Computed values

Formula; Space group; Theory; Heat of formation [eV per atom]
Y5SbTe4; I4/mmm, No. 139; r2SCAN meta-GGA; -1.5